Simulation summary

Cs2KAc3Te6 [C2/m]; r²SCAN; calculated E$_{g}$^dir 2.454 eV
Ba6Cu2AuBi3 [Immm]; HISS; calculated E$_{g}$^dir 0.853 eV; hole eff. mass (directional harmonic avg.) 0.298 m0
Al7InO12 [Pm]; AK13; calculated E$_{g}$^dir 4.341 eV
As1 Mg2 N3 [Cmc2$_{1}$, orthorhombic]; M08-SO; calculated E$_{g}$^dir 6.579 eV
Al2 S1 Se2 [Cm, monoclinic], same cell size and shape as Ga$_{2}$Se$_{2}$S; evGW0@r2SCAN; calculated E$_{g}$^dir 3.688 eV
Ag1 Te2 Y1 [P2/m, monoclinic]; GGA-PBEsol; calculated E$_{g}$^dir 0.929 eV
O4 Pt1 Ru1 [Cmmm, orthorhombic], at 2 GPa; HSE12s+SOC (remark: doubtful); calculated E$_{g}$^dir 1.716 eV
Ag1 Ga1 Mg2 S4 [I$\bar{4}$2m, tetragonal], same cell size and shape as AgCd$_{2}$GaS$_{4}$; DD-r2SCANH; calculated E$_{g}$^dir 3.875 eV
Cs4SSe [R-3m]; r²SCAN; calculated E$_{g}$^dir 2.466 eV
anhydrous magnesium sulfate (MgSO$_{4}$) [Pmn2$_{1}$, orthorhombic]; HSE; calculated E$_{g}$^dir 8.120 eV
Mg1 Pb1 S2 [C2/m, monoclinic]; WC; calculated E$_{g}$^dir 1.800 eV
Ca3 S8 Sn1 Sr3 [R$\bar{3}$m, rhombohedral]; r2SCAN+rVV10; calculated E$_{g}$^dir 1.440 eV